Simulation summary

Task: estimate the OFR2 result for Hf3Zr3PdSb2 (P31m).
Answer: DOS within ~0.4 eV of E_F 0.671 states/eV per atom

Q: What does r²SCAN+rVV10 give for a neutral missing Sc atom (v_Sc) in Y2ScCu3 (P4/mmm) (24-atom cell)?
A: The DOS within ~0.4 eV of E_F is 0.695 states/eV per atom.

Q: What does SG4 give for Sr substituting for Y (15-fold site) in Y5As3 (P63/mcm) (1 in 20)?
A: The DOS within ~0.4 eV of E_F is 0.744 states/eV per atom.

Q: What does PBEsol give for a neutral missing Zr atom (v_Zr) (11-fold site) in Zr6CoSe2 (P31m) (27-atom cell)?
A: The DOS within ~0.4 eV of E_F is 0.790 states/eV per atom.

Q: What does HSE06 give for neutral antisite Sn on the Y sublattice (Sn_Y) in La2Y2Sn2O (I4/mmm) (35-atom cell)?
A: The DOS within ~0.4 eV of E_F is 0.609 states/eV per atom.

Q: What does HSE12 give for an O-on-N substitution (O_N) (next to 3 Hf and 3 Ti) in HfZrTi2N4 (R-3m) (25% O)?
A: The DOS within ~0.4 eV of E_F is 0.301 states/eV per atom.

Q: What does LDA give for neutral antisite Sb on the Ag sublattice (Sb_Ag) (site 5 of 6) in Ag11CuSn3Sb (Pmm2) (32-atom cell)?
A: The DOS within ~0.4 eV of E_F is 0.280 states/eV per atom.

Q: What does HSE06 give for a Sn-on-Si substitution (Sn_Si) in Ba2Pt5Si (I4mm) (1 in 4)?
A: The DOS within ~0.4 eV of E_F is 0.289 states/eV per atom.

Q: What does r²SCAN+SOC give for VMo8 (I4/mmm)?
A: The DOS within ~0.4 eV of E_F is 0.572 states/eV per atom.

Task: estimate the HSE06 result for neutral antisite Sb on the Mn sublattice (Sb_Mn) in Mn2Pd5Sb (Pbam) (32-atom cell).
Answer: DOS within ~0.4 eV of E_F 0.308 states/eV per atom, spin polarisation near the Fermi level 1.00 %, net spin magnetisation per cell 4.977 μB and largest atomic spin magnetic moment 4.476 μB

Q: What does PBEsol give for a Pd-on-Au substitution (Pd_Au) in ZrAuCu (P-6m2) (16.7% Pd)?
A: The DOS within ~0.4 eV of E_F is 0.678 states/eV per atom.

Q: What does r²SCAN+SOC give for a neutral Ni vacancy (next to 2 Ni and 6 Sn) in Ni3Sn4 (R-3m) (28-atom cell)?
A: The DOS within ~0.4 eV of E_F is 0.391 states/eV per atom.